{"compound": "α-cristobalite SiO2(101) with 4.9 single silanols per nm²", "system": "reaction O-Sn(NMe2)3* + NH3 → O-Sn(NH2)(NMe2)2* + HNMe2 (co-reactant's ligand exchange; following O-H* + Sn(NMe2)4 → O-Sn(NMe2)3* + HNMe2; the grafted Sn is bonded to one O of the surface), 1.63 nm² cell", "method": "r²SCAN+rVV10", "Sn-N bond length of the newly formed bond in the product [Å]": 2.03, "H-O bond length of the newly formed bond in the product [Å]": 0.99}